DFT-r2SCAN predicts that tetragonal Co5RhTa2 (P4/mmm, No. 123) has a V/N of 12.4 Å3/atom. DFT-r2SCAN predicts that orthorhombic NaS4SiSr4 (Pban, No. 50) has an enthalpy of formation of -1.96 eV atom⁻¹. DFT-r2SCAN gives rhombohedral As2CsCu2Ni2 (R-3m, No. 166) a crystal density of 6.71 g/cm3, a decomposition energy (negative if stable) of 107 meV/atom, a cohesion energy of 3.58 eV atom⁻¹ and an electronic density of states at the Fermi level N(EF) of 0.45 per eV per atom. DFT-r2SCAN predicts that Nb48CuC24 (P-31m) (no spin) has an enthalpy of formation of -0.53 eV atom⁻¹.